Simulation summary

Formula & Theory & Schottky barrier to the conduction band [eV] \\
\hline
film of Mo(110) on X2 oxyorthosilicate-structured Y2SiO5(001) & r2SCAN+rVV10 with HSE06 band edges & 2.98 \\